Simulation summary

Cd₃Se₂Te (space group Imm2) was studied in HSE06, where its calculated smallest direct gap equals 1.296 eV.

YAgSe₂ (100) (space group P4̄2₁m) (thickness t = 13.2 Å) was studied in PBEsol, where its calculated smallest direct gap equals 1.253 eV.

BaAuSbSe₃ (010) (space group P2₁/m) (thickness t = 6.1 Å) was studied in HISS+SOC, where its calculated smallest direct gap equals 1.786 eV.

A slab cut parallel to the (001) plane of YScSb₂ (≈8-Å-thick layer, film plane {110} in the underlying cubic frame, outermost Sb exchanged for As) was studied in HSEsol, where its calculated smallest direct gap equals 0.915 eV.